DFT results

Within SevenNet-l3i5 (machine-learned potential), a Se_I center in CsI in Fm3̄m, #225 (1 in 16) is found to have a substitution energy E_sub of 2.2 eV.

Within PET-MAD-S 1.6+D3(BJ) (machine-learned potential), a Sn_Sb center in InAlSb₂ in P4̄m2, #115 (1 in 16) is found to have a substitution energy E_sub of 1.0 eV.

An Al_Ge center in CdGeP₂ in R3m, #160 (1 in 7) was studied in PET-OMat-S (machine-learned potential), where its substitution energy E_sub equals -1.0 eV.

Within PBE, a Sr_Cs center in CsCdF₃ in R3̄m, #166 (under +3% of biaxial strain in the (111) plane (on the ordered crystal's own axes), 1 in 8) (remark: doubtful) is found to have a substitution energy E_sub of -0.9 eV.

Within optB86b-vdW, a Ge_Si center in pyrite-type SiP₂ in Pa3̄, #205 (1 in 8) (remark: doubtful: it includes the strain energy of another functional's geometry) is found to have a substitution energy E_sub of 0.7 eV.

Within r²SCAN, an Al_Cd center in SnCdSe₂ in P4/mmm, #123 (1 in 8) is found to have a substitution energy E_sub of 0.4 eV.

Within SevenNet-l3i5 (machine-learned potential), O substituting for N (site 1 of 3) in Zr6CN3 in R3 (1 in 9) is found to have a substitution energy E_sub of -1.4 eV.

A Co_Si center (next to 1 Si and 3 Sn) in SiSn in P3m1, #156 (1 in 12) was studied in PET-OMat-S (machine-learned potential), where its substitution energy E_sub equals 1.1 eV.

Within PBE, a Zn_Ag center in face-centered cubic Ag (1 in 27) (remark: doubtful) is found to have a substitution energy E_sub of 0.0 eV.

Cd substituting for Ga in ScCu2GaO4 in P-3m1 (1 in 4) was studied in MACE-MPA-0 (machine-learned potential), where its substitution energy E_sub equals 2.2 eV.

Within PET-OMat-S+D3(BJ) (machine-learned potential), Sn substituting for Bi in Zn2BiNbN4 in Pm (under -0.75% of biaxial strain in the (010) plane (on the ordered crystal's own axes), 1 in 4) is found to have a substitution energy E_sub of -0.9 eV.

An As_Se center (site 1 of 4) in W₂MoReSe₈ in Pmm2, #25 (1 in 16) was studied in vdW-DF (remark: doubtful: it includes the strain energy of another functional's geometry), where its substitution energy E_sub equals 1.2 eV.

Within PBE, Bi substituting for Ge in β-Ge3N4 in P63/m (1 in 12) (remark: doubtful: it includes the strain energy of another functional's geometry) is found to have a substitution energy E_sub of 4.2 eV.

Nb substituting for Mo in MoP2 in P63/mmc (1 in 8) was studied in PBE, where its substitution energy E_sub equals -0.2 eV.

Zn substituting for Ni in AgNiAl in I4mm (1 in 9) was studied in SevenNet-l3i5 (machine-learned potential), where its substitution energy E_sub equals 0.6 eV.

A Ta_Hf center in hcp Hf in P6₃/mmc, #194 (1 in 36) was studied in PBEsol, where its substitution energy E_sub equals 0.6 eV.